Simulation summary

Mg₂Ni₂Zn (001) (#139) was studied in learned potential, on a structure that it relaxed and DFT didn't, where its hydrogen adsorption energy predicted by a machine-learning interatomic potential on a structure optimised by the potential rather than by DFT equals -0.20 eV, its MLIP adsorption energy of CO at the MLIP-relaxed geometry, without DFT relaxation equals -0.36 eV and its MLIP-predicted ΔE_H* − ΔE_CO* on a structure relaxed with the MLIP only equals 0.15 eV.